cubic ordered Mg$_{0.75}$Cd$_{0.25}$Te (P-43m, no. 215), interstitial Zn atom (Zn$_{i}$), ordered alloy by DD-RSH-CAM → distance between Zn and its nearest neighbor Te in the +2 charge state 2.71 angstrom, distance between Zn and its nearest neighbor Mg in the 0 charge state 2.82 angstrom
2H-MoTe$_{2}$, Zn dopant on a Mo site (ZnMo) by HSE06 (remark: this charge state isn't settled) → distance between Zn and its nearest neighbor Te in the +1 charge state 2.68 angstrom, displacement of Zn from the lattice site in charge state +1 1.01 angstrom, distance between Zn and its nearest neighbor Te in the 0 charge state 2.66 angstrom, displacement of Zn from the lattice site in charge state 0 1.03 angstrom, distance between Zn and its nearest neighbor Te in the -1 charge state 2.66 angstrom, displacement of Zn from the lattice site in charge state -1 1.14 angstrom